DFT results

| formula | space group | method | mixing energy relative to VZr2S6 and VZr2Se6 in the P-31m structure [meV/atom] | Poisson's ratio (Voigt–Reuss–Hill average) |
|---|---|---|---|---|
| VZr2Se5S | Cm | rVV10 | 0.451 | 0.264 |